Calculated properties

With r2SCAN, we obtain for an undercoordinated C site (three Si neighbors, one dangling bond) to which H has been added near the boundary between SiO<sub>2</sub> and the polar planes of 4H-SiC (depth 0.9 Å in the 4H-SiC, SiO<sub>2</sub> on C-face (000-1), interface 2) (remark: one site in one model; a lower structure may be missing; the same calculation in HSE06 missed its lab check) a reaction energy ΔE for passivation with H<sub>2</sub> molecules as the atom reservoir (ΔE < 0 if exothermic, E<sub>F</sub> at midgap in 4H-SiC) of -2.08 eV.
With RPBE//rev-vdW-DF2, we obtain for the (112) surface of Al3Ta in I4/mmm (axes: 3.8 × 3.8 × 8.6 Å) (remark: not checked against measurements) a γ<sub>surf</sub> of 1.49 J m-2.